Computed values

Within r2SCAN, the Eu-Pd-Au compound EuPdAu4 (R3m) is found to have a D_calc of 14.79 g/cm3, an energy above the convex hull of competing phases of -34 meV per atom, a cohesive energy of 3.88 eV/atom and a density of states at the Fermi level of 0.40 per eV per atom.

CaRbBrCl2 (P4mm) was studied in r²SCAN+rVV10, where its D_calc equals 2.84 g/cm3, its energy above the convex hull of competing phases equals 28 meV per atom and its cohesive energy equals 3.91 eV/atom.

Within PBE, the U-Cu compound UCu5 (F-43m) is found to have a D_calc of 10.52 g/cm3, an energy above the convex hull of competing phases of 89 meV per atom, a cohesive energy of 3.89 eV/atom and a density of states at the Fermi level of 1.25 per eV per atom. In experiments on it, the density is 10.61 g/cm³ (face-centered cubic).

Within r²SCAN+rVV10, Gd8O8Br3 (C2/m) is found to have a D_calc of 7.19 g/cm3, an energy above the convex hull of competing phases of 54 meV per atom and a cohesive energy of 6.36 eV/atom.